Calculations on CH4 on the 2×1 reconstructed Si(100) surface terminated by one Cl per dimer atom (molecular adsorbate, areal density 0.85 nm⁻²) with rev-vdW-DF2//r2SCAN+rVV10 (remark: not checked against measurements) yield an adsorption energy (negative if bound) of -0.10 eV.
With r2SCAN with semicore states, we obtain for an O atom (bonded to 1 In, 2 Ga and 1 Zn at 1.84 to 2.39 Å) in amorphous phase of InGaZnO4 (3 K/ps quench) (defect-free quenched configuration #1) (remark: such values missed their lab check; a learned potential made the glass) a quadrupole coupling C_Q of ¹⁷O of 3.21 MHz.